Simulation summary

crystal; system; theory; remark; result
interstitial H near the interface of amorphous Al2O3 on amorphous InGa3Zn2O8; 5.5 Å into the amorphous InGa3Zn2O8 from interface 2, bonded to 1 O at charge +1, bonded to 2 Ga at charge -1; DFT-r2SCAN; "one site in one model; a metastable level in HSE06; the glass itself may hold the carrier; the same calculation in HSE06 missed its lab check"; 0/-1 CTL referenced to the VBM of amorphous InGa3Zn2O8 0.79 eV
OH-terminated α-cristobalite SiO2(101), 4.9 single SiOH/nm²; reaction OH* + aniline → NHPh* + H2O (surface group's replacement), 1.63 nm² surface cell; transition-state theory on r²SCAN+rVV10; not checked against measurements; "log10(rate/s⁻¹) per free site from the gas at 1 Torr, 100 °C -14.6; log10(rate/s⁻¹) per free site from the gas at 1 Torr, 200 °C -11.6; log10(rate/s⁻¹) per free site from the gas at 1 Torr, 300 °C -9.6; log10(rate/s⁻¹) per free site from the gas at 1 Torr, 400 °C -8.2; log10 k (s⁻¹) for barrier crossing from the adsorbed state, 100 °C -11.7; log10 k (s⁻¹) for barrier crossing from the adsorbed state, 200 °C -6.6"